Computed values

1. tetragonal BaMoO4, P substituting for Mo (PMo), 1 in every 4 substituted: PBEsol substitution energy E_sub 1.13 eV
2. Mn3Co2 [C2/c], (001) surface, 11.7 Å film: PBEsol (remark: doubtful) average DOS within approximately ±0.2 eV of the Fermi level 1.310 states/eV per atom, spin polarization near EF -3.66 %, highest spin magnetic moment among all atomic sites 3.146 μ_B
3. arsenopyrite-type IrN2, B substituting for N (BN) (site 1 of 2), 1 in every 24 substituted: LDA (remark: doubtful: it includes the strain energy of another functional's geometry) substitution energy E_sub 0.76 eV
4. SrLaZn2Si2, slab cut parallel to the (11-20) plane, ~8 Å thick, indexed on the ordered crystal's axes, outermost La replaced by Gd: r2SCAN spin polarization near EF 34.48 %, highest spin magnetic moment among all atomic sites 7.210 μ_B
5. delafossite AgAlO2 [No. 166], Ni substituting for Al (NiAl), 25% Ni doping: r2SCAN lattice parameter a 2.889 angstrom, lattice parameter c 18.38 angstrom, avg. dopant–NN distance (6 neighbors) 1.967 angstrom, relative change in volume per atom 0.643 %
6. Ca2In3 [No. 43]: PBEsol incompressibility 40 GPa
7. BaAg2GeSSe3 [No. 1], neutral Se on the S site (SeS), vs. pure elements, 32 atoms/cell: r2SCAN energy of formation 0.19 eV
8. RbKZn2P2 [No. 164]: r²SCAN+rVV10 (remark: doubtful) me* 0.45 m0
9. MoNi2 (001) [No. 139], film thickness 21.5 Å: LDA vacuum work function 4.57 eV
10. AgHgPS4 [No. 7], neutral vacant P site (VP), vs. pure elements, 28 atoms/cell: PBEsol+D3 (remark: doubtful: it includes the strain energy of another functional's geometry) energy of formation 3.68 eV
11. ZrB12 [Fm-3m], (001) surface, 11.0 Å film: HSE06 calculated band gap 0.00 eV; vs measured: bulk ZrB12 (Fm-3m): band gap 0 eV (a metal, no gap)
12. Nb3Co8Al [No. 156], neutral Nb on the Co site (NbCo) (site 1 of 4), 36-site supercell: PBEsol average DOS within approximately ±0.4 eV of the Fermi level 1.260 states/eV per atom, spin polarization near EF -2.70 %, net magnetic moment of the simulation cell (spin only) 3.123 μ_B, highest spin magnetic moment among all atomic sites 0.509 μ_B
13. Sb4As2TeSe3 [No. 8]: vdW-DF2 (remark: doubtful: it includes the strain energy of another functional's geometry) alloy formation enthalpy from the C2/m parent compounds Sb2AsTe2 and Sb2AsSe2 8.914 meV atom⁻¹
14. TaTiSi2 (11-20) [No. 166], film thickness 3.6 Å: PBEsol surface energy per unit area 2.01 J/m²
15. Hf2SnS4Se2 [No. 156], P substituting for S (PS) (site 4 of 4), 1 in every 16 substituted: r²SCAN+D3(BJ) lattice parameter a 3.690 angstrom, lattice parameter c 17.89 angstrom, avg. dopant–NN distance (3 neighbors) 2.553 angstrom, relative change in volume per atom -0.742 %
16. BaMnAlIn2 [No. 123]: PET-OMat-S (machine-learned potential) mean atomic volume 25.4 Å3/atom
17. Ba4SeTe3 [No. 65]: HSE06 calculated max. energy gap near EF 2.368 eV, calculated energy gap between occupied and unoccupied states 2.368 eV
18. AgCrTe2 (11-20) [No. 166], film thickness 3.9 Å: r²SCAN+rVV10 vacuum work function 5.24 eV
19. YRhPt [Imma], neutral Rh vacancy, 36-atom cell: r2SCAN average outward breathing displacement of the defect's nearest neighbours -0.049 angstrom, greatest distance moved by any host atom 0.070 angstrom
20. Sn3Ge7Si2 [No. 8], neutral vacant Sn site (VSn) (site 2 of 3), vs. pure elements, 36 atoms/cell: SevenNet-0 (machine-learned potential) energy of formation 1.01 eV
21. Ba2SeS3 [No. 1]: PBEsol (remark: doubtful) ε(0) 11.5
22. Sr2Ag2Ge, (010) film, about 12 Å thick (on the ordered crystal's own axes), with Au for the outermost Ag: HSE06 calculated band gap 0.00 eV
23. MoRu4Ni3 [No. 25], Mn substituting for Ru (MnRu) (next to 4 Mo, 4 Ni and 4 Ru), 1 in every 16 substituted: PBEsol substitution energy E_sub -0.04 eV
24. AgH3NBr [No. 11], C substituting for N (CN), 1 in every 12 substituted: optB88-vdW net magnetic moment of the simulation cell (spin only) 1 μ_B, highest spin magnetic moment among all atomic sites 0.249 μ_B